Formula  Space group  Theory  Hyperbolic bandwidth [eV]  Mean imaginary dielectric constant ε₂ due to interband transitions at wavelengths of 800 to 2500 nm
Sc8Ag  I4/mmm, #139  r2SCAN  0.00  32
AgIn2Ga  Amm2, #38  r2SCAN  0.00  61
Sr2IrN  P4/mmm, #123  r2SCAN+rVV10  0.00  12
NH4Te2·NH3  P1, #1  r2SCAN+rVV10  1.21  0.36
Nb11Ru  Immm  r2SCAN  0.00  38
ScRh5  Cmmm  r2SCAN  0.00  72
Y2Rh5InGa2  P4/mbm, #127  r2SCAN  0.00  29
Mg2RhIn3  P6_3/mmc, #194  r2SCAN  0.00  37
Ca2Ir3PtGe4  P-4m2, #115  r2SCAN  0.00  46
Sr3Rh7P2  R-3m  r2SCAN  0.00  38
La2Rh3CuGe4  P-4m2, #115  r2SCAN  0.00  41
Sc2Cu2In  P42/mnm  r2SCAN  0.00  36
Mg6Pd5Au  Cmmm  r2SCAN  0.00  14
Pd8Zn  I4/mmm, #139  r2SCAN  0.00  45
YScMgAg  P4mm  r2SCAN  0.00  30
Zr5Ti  Amm2, #38  r2SCAN  0.00  48
Ca5Pd  Pmma  r2SCAN  0.00  29
Ca2Pd3AuGa4  P-4m2  r2SCAN  0.00  44
Ni2AuZn8  C2/m, #12  r2SCAN  0.00  35
AgIn8Bi2  C2/m, #12  r2SCAN  0.00  84
SrCaLa2Rh  P4/mmm  r2SCAN  0.00  29
La2Cu3AuSn4  P-4m2, #115  r2SCAN  0.00  27
Mg3AgBi  P21/m  r2SCAN  0.00  35
Mg4Rh3Pd  I4/mmm, #139  r2SCAN  0.00  21
Ba2Pd4InSb3  P-4m2, #115  r2SCAN  0.00  28
Sc4Rh2PdZn  R-3m  r2SCAN  0.00  31
Gd2Ni2Cu  Immm, #71  r2SCAN  0.00  33
Sr4Zn3In  Pmm2  r2SCAN  0.00  26
YZn5Ga2  Immm, #71  r2SCAN  0.00  38
C14 Laves phase YbCd2  -  r2SCAN  0.00  54
Li2CaAl2Ge2  R-3m, #166  r2SCAN  0.00  6.5
NbV2Mo2  R-3m, #166  r2SCAN  0.00  65